DFT results

compound  theory  remark  result
the reaction TiCp2* + H* → Ti(Cp)* + CpH* on N/Ti-terminated TiN(100)  optB88-vdW//rev-vdW-DF2  this method puts whole depositions too far uphill  surface reaction energy ΔE, each adsorbate in its own cell 0.62 eV
loss of one Cl atom from adsorbed RuCl₂(CO) to the Ru(0001) surface, leaving RuCl(CO)* and Cl*  r²SCAN+rVV10//rev-vdW-DF2  the same calculation in rev-vdW-DF2 missed its lab check; the saddle is mainly another motion than the bond's breaking; the top lies below the separated reactants or products  forward barrier E_a,fwd, referenced to the adsorbed reactant -0.03 eV